First-principles data

According to LAK on r²SCAN geometries, an In atom (bonded to 6 O at 2.09 to 2.44 Å) in amorphous In-Zn-O with In:Zn = 2:1 (pristine structure from quench run 8) (remark: such values missed their lab check, which had only other elements; a learned potential made the glass) has a C_Q (e²qQ/h) of ¹¹⁵In of 268 MHz.
At the DFT (r2SCAN) level, an In atom (bonded to 4 O; to 5 O without the defect; 2.23 Å from the defect) at an O vacancy with one H 4.3 Å away (charge -1; as H on metal; the missing O was bonded to 2 In and 1 Ga; the metals nearest to the vacant site are In at 1.8 Å, In at 2.0 Å, In at 2.2 Å, In at 2.3 Å and In at 3.8 Å) in amorphous In-Ga-O with In:Ga = 2:1 (remark: such values missed their lab check, which had only other elements; a learned potential made the glass; it may ionize in a larger cell; metals trap two of the electrons, and in HSE06 such forms are almost never as stable as charge +1) shows a C_Q (e²qQ/h) of ¹¹⁵In of 241 MHz and a η (EFG) of 0.27.
According to LAK on r²SCAN geometries, an In atom (bonded to 6 O at 2.09 to 2.31 Å) in amorphous In-Ga-O with In:Ga = 3:1 (pristine structure from quench run 7) (remark: such values missed their lab check, which had only other elements; a learned potential made the glass) has a C_Q (e²qQ/h) of ¹¹⁵In of -221 MHz.
At the HSE06 on r²SCAN geometries level, an In atom (bonded to 5 O; to 6 O without the defect; 2.32 Å from the defect) at an O vacancy (charge 0; the missing O was bonded to 1 In, 2 Ga and 1 Zn; nearest metals Ga at 1.5 Å, Zn at 1.8 Å, In at 2.3 Å, Ga at 2.8 Å and Zn at 3.1 Å) in amorphous oxide with a metal composition of In:Ga:Zn = 1:4:1 (remark: such values missed their lab check, which had only other elements; a learned potential made the glass) shows a C_Q (e²qQ/h) of ¹¹⁵In of -224 MHz.
At the DFT (r2SCAN) level, an In atom (bonded to 5 O; 3.74 Å from the defect) at an O vacancy (charge 0; the missing O was bonded to 4 In; nearest metals In at 1.5 Å, In at 1.9 Å, In at 2.4 Å, In at 2.6 Å and In at 3.7 Å) in amorphous In-Ga-Zn oxide (In:Ga:Zn = 10:1:1) (remark: such values missed their lab check, which had only other elements; a learned potential made the glass; includes a lasting rearrangement of the glass) shows a C_Q (e²qQ/h) of ¹¹⁵In of 163 MHz and a η (EFG) of 0.80.
At the DFT (r2SCAN) level, an In atom (bonded to 6 O; 2.99 Å from the defect) at interstitial H (charge +1; as a hydroxyl; nearest metals In at 2.5 Å, In at 2.6 Å, In at 2.7 Å, In at 2.8 Å and In at 3.0 Å) in amorphous In2O3 (remark: such values missed their lab check, which had only other elements; a learned potential made the glass) shows a C_Q (e²qQ/h) of ¹¹⁵In of -235 MHz and a η (EFG) of 0.52.
According to LAK on r²SCAN geometries, an In atom (bonded to 4 O at 2.06 to 2.09 Å) in amorphous oxide with a metal composition of In:Ga:Zn = 4:1:1 (pristine structure from quench run 7) (remark: such values missed their lab check, which had only other elements; a learned potential made the glass) has a C_Q (e²qQ/h) of ¹¹⁵In of -164 MHz.
According to DFT (r2SCAN), an In atom (with a share of the trapped electrons; neighbours O at 2.08, 2.12 and 2.31 Å; nearest metal Zn at 2.61 Å; 1.79 Å from the defect) at an O vacancy holding one H (charge -1; as H on metal; the missing O was bonded to 2 In and 2 Zn; nearest metals Zn at 1.7 Å, In at 1.8 Å, Zn at 2.0 Å, In at 2.4 Å and In at 3.5 Å) in amorphous oxide with a metal composition of In:Ga:Zn = 2:1:3 (remark: such values missed their lab check, which had only other elements; a learned potential made the glass; it may ionize in a larger cell; metals trap two of the electrons, and in HSE06 such forms are almost never as stable as charge +1) has a C_Q (e²qQ/h) of ¹¹⁵In of -435 MHz and a η (EFG) of 0.61.
At the LAK on r²SCAN geometries level, an In atom (bonded to 5 O at 2.09 to 2.26 Å) in amorphous oxide with a metal composition of In:Ga:Zn = 2:1:2 (pristine structure from quench run 7) (remark: such values missed their lab check, which had only other elements; a learned potential made the glass) shows a C_Q (e²qQ/h) of ¹¹⁵In of 137 MHz.
At the r²SCAN with semicore states level, an In atom (bonded to 6 O at 2.09 to 2.27 Å) in amorphous In-Zn-O with In:Zn = 1:3 (pristine structure from quench run 5) (remark: such values missed their lab check, which had only other elements; a learned potential made the glass; the sign means little, as η is near 1) shows a C_Q (e²qQ/h) of ¹¹⁵In of 176 MHz.
According to LAK on r²SCAN geometries, an In atom (bonded to 5 O at 2.08 to 2.18 Å) in amorphous In-Zn oxide (In:Zn = 1:2) (defect-free, quenched sample 6) (remark: such values missed their lab check, which had only other elements; a learned potential made the glass) has a C_Q (e²qQ/h) of ¹¹⁵In of 152 MHz.
At the LAK on r²SCAN geometries level, an In atom (bonded to 6 O at 2.10 to 2.31 Å) in amorphous In-Ga-Zn oxide (In:Ga:Zn = 3:1:1) (defect-free, quenched sample 8) (remark: such values missed their lab check, which had only other elements; a learned potential made the glass) shows a C_Q (e²qQ/h) of ¹¹⁵In of -239 MHz.
At the r²SCAN with semicore states level, an In atom (bonded to 5 O at 2.10 to 2.26 Å) in amorphous In-Ga oxide (In:Ga = 1:2) (defect-free, quenched sample 8) (remark: such values missed their lab check, which had only other elements; a learned potential made the glass) shows a C_Q (e²qQ/h) of ¹¹⁵In of 171 MHz.
According to DFT (r2SCAN), an In atom (bonded to 6 O; 3.09 Å from the defect) at an O vacancy (charge +2; the missing O was bonded to 2 Ga and 1 Zn; nearest metals Ga at 1.8 Å, Zn at 1.9 Å, Ga at 2.7 Å, In at 3.1 Å and Zn at 3.1 Å) in amorphous oxide with a metal composition of In:Ga:Zn = 1:3:6 (remark: such values missed their lab check, which had only other elements; a learned potential made the glass) has a C_Q (e²qQ/h) of ¹¹⁵In of 342 MHz and a η (EFG) of 0.27.
At the LAK on r²SCAN geometries level, an In atom (bonded to 5 O; 3.36 Å from the defect) at an O vacancy holding one H (charge -1; as H on metal; the missing O was bonded to 1 In and 2 Zn; nearest metals Zn at 1.8 Å, In at 2.4 Å, Zn at 2.4 Å, In at 3.4 Å and Zn at 3.7 Å) in amorphous In-Zn-O with In:Zn = 1:1 (remark: such values missed their lab check, which had only other elements; a learned potential made the glass; it may ionize in a larger cell; metals trap two of the electrons, and in HSE06 such forms are almost never as stable as charge +1) shows a C_Q (e²qQ/h) of ¹¹⁵In of 114 MHz.
According to DFT (r2SCAN), an In atom (bonded to 6 O; 3.82 Å from the defect) at an O vacancy holding one H (charge -1; as H on metal; the missing O was bonded to 1 In and 2 Ga; nearest metals Ga at 1.7 Å, In at 1.9 Å, Ga at 2.1 Å, Ga at 3.1 Å and Ga at 3.6 Å) in amorphous In-Ga oxide (In:Ga = 1:5) (remark: such values missed their lab check, which had only other elements; a learned potential made the glass; metals trap two of the electrons, and in HSE06 such forms are almost never as stable as charge +1; the sign means little, as η is near 1) has a C_Q (e²qQ/h) of ¹¹⁵In of -188 MHz and a η (EFG) of 0.93.